First-principles data

At the HSE06 level, a Fe_Cu center in orthorhombic Al4 Cu2 Rh1 [Cmmm] (1 out of 8) shows a density of states within about 0.4 eV of the Fermi level of 0.218 states/eV per atom and a spin polarisation near the Fermi level of -1.58 %. At the r²SCAN+rVV10 level, a Mg_Zn center in hexagonal N3 Zn1 Zr4 [P6_3/mmc] (1 out of 6) shows a density of states within about 0.4 eV of the Fermi level of 0.386 states/eV per atom. According to PBEsol, monoclinic Ge1 Sc1 [P2_1/m] has a density of states within about 0.4 eV of the Fermi level of 0.510 states/eV per atom, a shear modulus (Hill average) of 63.33 GPa, a Young's modulus (Hill average) of 156.4 GPa, a Poisson's ratio (Hill average) of 0.235, a longitudinal speed of sound in a polycrystal of 5.896 km/s and a transverse speed of sound in a polycrystal of 3.471 km/s. According to PBEsol, tetragonal Al4 Cr1 Fe5 [P4/mmm] has a density of states within about 0.4 eV of the Fermi level of 1.073 states/eV per atom, a spin polarisation near the Fermi level of -40.72 % and a largest spin moment on one atom of 0.773 μB. According to PBEsol, a Pt_Rh center (site 1 of 3) in trigonal Co5 Rh3 Ru4 [P3m1] (doped with 16.7% platinum) has a density of states within about 0.4 eV of the Fermi level of 1.174 states/eV per atom, a spin polarisation near the Fermi level of -2.58 %, a net spin moment of the cell of 14.55 μB and a largest spin moment on one atom of 1.831 μB. At the PBEsol level, La substituting for Np in YNpSb2 [P4/mmm] (1 in 8) shows a density of states within about 0.4 eV of the Fermi level of 1.705 states/eV per atom, a spin polarisation near the Fermi level of 89.82 %, a net spin moment of the cell of 27.34 μB and a largest spin moment on one atom of 3.607 μB. According to r²SCAN+SOC, Ir substituting for Al in NiAs-type AlP [P63/mmc] (1 in 24) has a density of states within about 0.4 eV of the Fermi level of 0.122 states/eV per atom. According to HSE06, tetragonal Al2 Ga1 Y1 [P4/mmm] has a density of states within about 0.4 eV of the Fermi level of 0.292 states/eV per atom. At the r²SCAN+rVV10 level, orthorhombic Ir3 Ni5 [Cmmm] shows a density of states within about 0.4 eV of the Fermi level of 1.386 states/eV per atom. According to PBEsol, a neutral V_Ti center in cubic Cu3 S4 Ti1 [P-43m] (simulation box of 32 atoms) has a density of states within about 0.4 eV of the Fermi level of 0.640 states/eV per atom. At the PBEsol level, tetragonal Ge2 Pd1 Y1 Zn1 [I-4m2] shows a density of states within about 0.4 eV of the Fermi level of 0.222 states/eV per atom. According to HSE06, a neutral V_Al center (site 2 of 3) in tetragonal Ag3 Al4 Ba2 Zn1 [P-4m2] (simulation box of 40 atoms) (remark: doubtful: the average over energy may be far from the value at the Fermi level itself, and can even change the other way) has a density of states within about 0.4 eV of the Fermi level of 0.503 states/eV per atom. At the PBEsol level, a Zr_Sc center (6-fold site) in monoclinic Co1 Ge1 Sc2 Si1 [C2/m] (1 out of 12) shows a density of states within about 0.4 eV of the Fermi level of 0.650 states/eV per atom. At the PBEsol level, ZrTi3Co2Ge2 [Pm] shows a density of states within about 0.4 eV of the Fermi level of 0.834 states/eV per atom. At the AM05 level, La3HfBi5 [P63/mcm] shows a density of states within about 0.4 eV of the Fermi level of 0.394 states/eV per atom. At the PBEsol level, hexagonal Bi3 Ga3 Y10 [P-62m] shows a density of states within about 0.4 eV of the Fermi level of 0.798 states/eV per atom. At the HSE06 level, a neutral O vacancy (4-fold site) in MgIn2VO6 [R3] (40-atom cell) shows a density of states within about 0.4 eV of the Fermi level of 0.000 states/eV per atom, a net spin moment of the cell of 4 μB and a largest spin moment on one atom of 0.837 μB. According to PBEsol, a La_Ba center in cubic double perovskite Ba2CaReO6 (1 out of 8) has a density of states within about 0.4 eV of the Fermi level of 0.528 states/eV per atom. At the SCAN+rVV10 level, Pt substituting for Ir (10-fold site) in ZrIrSn [P-62c] (1 in 12) shows a density of states within about 0.4 eV of the Fermi level of 0.325 states/eV per atom. At the PBEsol level, a neutral Ni-on-Ta antisite in TaCo2Ni [P4/mmm] (32-atom cell) shows a density of states within about 0.4 eV of the Fermi level of 0.877 states/eV per atom, a spin polarisation near the Fermi level of -46.55 %, a net spin moment of the cell of 10.72 μB and a largest spin moment on one atom of 0.860 μB. According to GAM, tetragonal N1 Ni1 Si1 Sr1 [P4/nmm] has a density of states within about 0.4 eV of the Fermi level of 0.361 states/eV per atom. At the EV93 level, trigonal H3 Pu1 [P-3m1] shows a density of states within about 0.4 eV of the Fermi level of 0.747 states/eV per atom and a largest spin moment on one atom of 4.868 μB. According to r²SCAN+rVV10, a neutral N_i center in tetragonal Pd1 Pt2 V1 [P4/mmm] (simulation box of 32 atoms) has a density of states within about 0.4 eV of the Fermi level of 0.875 states/eV per atom, a spin polarisation near the Fermi level of 52.33 %, a net spin moment of the cell of 11.99 μB and a largest spin moment on one atom of 1.694 μB. At the SOGGA level, a neutral Pt vacancy (next to 12 Pt) in Pt7Al [Fm-3m] (32-atom cell) shows a density of states within about 0.4 eV of the Fermi level of 1.026 states/eV per atom. According to PBEsol, cubic Nb1 Rh3 [Pm-3m] has a density of states within about 0.4 eV of the Fermi level of 0.617 states/eV per atom. At the HSE06 level, hexagonal Hf2 N4 Nb1 Zr1 [P-6m2] shows a density of states within about 0.4 eV of the Fermi level of 0.282 states/eV per atom. According to HSE06, Y substituting for La in LaZnAl [P4/nmm] (12.5% Y) has a density of states within about 0.4 eV of the Fermi level of 0.614 states/eV per atom. According to PBEsol, vanadium incorporated on the niobium sublattice (next to 3 Se and 3 Te) in trigonal Nb1 Se2 Te2 W1 [P3m1] (doped with 25% vanadium) has a density of states within about 0.4 eV of the Fermi level of 0.432 states/eV per atom, a spin polarisation near the Fermi level of -2.21 % and a largest spin moment on one atom of 1.112 μB. At the PBEsol level, tetragonal Al1 Co2 Ge1 [P4/mmm] shows a density of states within about 0.4 eV of the Fermi level of 0.568 states/eV per atom. According to PBEsol, tetragonal Mg2 Zn1 Zr2 [I4/mmm] has a density of states within about 0.4 eV of the Fermi level of 0.754 states/eV per atom. At the MVS level, an I_Te center in monoclinic ordered HfSe1.5Te0.5 [C2/m] (1 out of 4) shows a density of states within about 0.4 eV of the Fermi level of 0.242 states/eV per atom. At the SCAN level, a neutral V_Ir center in rhombohedral Al3 Hf2 Ir1 [R-3m] (simulation box of 24 atoms) shows a density of states within about 0.4 eV of the Fermi level of 0.663 states/eV per atom.